wurtzite gallium nitride (space group P6₃mc), P interstitial (Pᵢ), neutral defect, S = 1/2, concentration 1 × 10²⁰ cm⁻³, directionally averaged / r2SCAN + T-matrix and Boltzmann transport (remark: this method missed its lab check; leaves out scattering by the defect's spin or reorientation) / 200 K lattice thermal conductivity: 141 W m-1 K-1 / 400 K lattice thermal conductivity: 79.0 W m-1 K-1 / 600 K lattice thermal conductivity: 58.2 W m-1 K-1
zinc-blende boron phosphide (space group F4̄3m), B-site Mo (Mo_B), neutral charge state, 1 unpaired electron, defect concentration 1 × 10²⁰ cm⁻³ / r2SCAN + T-matrix and Boltzmann transport (remark: this method missed its lab check; leaves out scattering by the defect's spin or reorientation; rough, as its electronic state depends on the k-points) / 200 K lattice thermal conductivity: 190 W m-1 K-1 / 400 K lattice thermal conductivity: 103 W m-1 K-1 / 600 K lattice thermal conductivity: 77.1 W m-1 K-1
wurtzite zinc oxide, Zn-site Ce (Ce_Zn), q = +2, defect density 1×10²⁰ cm⁻³, without phonon-carrier scattering, orientational average / HSE06 (partly with r2SCAN force constants) + T-matrix and Boltzmann transport (remark: the same calculation in r2SCAN missed its lab check on dopants that give free carriers; the defect's scattering is probably a little low) / 200 K lattice thermal conductivity: 33.0 W m-1 K-1 / 400 K lattice thermal conductivity: 19.4 W m-1 K-1 / 600 K lattice thermal conductivity: 13.7 W m-1 K-1
ZnInGaO4 (space group R3m), K on In's site, ordered model, charge -2, no free-carrier scattering, 1e20 defects/cm³, averaged over directions / PBEsol (partly with r2SCAN force constants) + T-matrix and Boltzmann transport (remark: the same calculation in r2SCAN missed its lab check on dopants that give free carriers; the defect's scattering is probably a little low; the real, disordered material conducts heat much less well) / 200 K lattice thermal conductivity: 31.7 W m-1 K-1 / 400 K lattice thermal conductivity: 14.3 W m-1 K-1 / 600 K lattice thermal conductivity: 9.29 W m-1 K-1